[GGA-PBEsol] Al (space group Fm-3m), randomly placed Ge atoms on Al sites, 12.0 per 100 lattice sites: typical distance from Ge to the nearest Ge = 3.00 Å, typical distance from Ge to the nearest Al = 2.80 Å, typical distance from Al to the nearest Al = 2.82 Å